TaNbN2 (P-6)
functional: DFT (PBE)
remark: doubtful: it includes the strain energy of another functional's geometry
ΔEf: -1.16 eV per atom

rhombohedral AgYSTe (#160)
functional: DFT (PBEsol)
ΔEf: -1.06 eV per atom